First-principles data

Compound & Symmetry & System & Method & Remark & Isotropic ⁷³Ge hyperfine constant [MHz] & Anisotropic ⁷³Ge hyperfine coupling constant b (A∥ = a + 2b) [MHz] \\
\hline
argutite (germanium dioxide) & - & Mo-on-Ge substitution, charge 0, spin 1, about D2h symmetry, nucleus: Ge with 6 O at 1.86 to 1.91 Å, 3.47 Å from the atom with the most spin, mean of 4 alike & PBEsol on HSE06 geometries & the isotropic part lacks core polarization & -11.2 & -0.26 \\
diamond-cubic Ge & Fd-3m & interstitial Fe, at the measured lattice, charge +1, spin 3/2, about C3v symmetry, nucleus: Ge with 4 Ge at 2.44 to 2.45 Å, 4.73 Å from the atom with the most spin, mean of 3 alike & PBEsol on HSE06 geometries & the isotropic part lacks core polarization & -1.39 & -0.13 \\